Computed values

Task: estimate the r2SCAN result for LaMg₅Y₂ in Fmmm.
Answer: mean atomic volume 27.1 Å^3/atom

Q: What does CAM-B3LYP give for BaCaCuN in Cmcm?
A: The mean atomic volume is 24.2 Å^3/atom.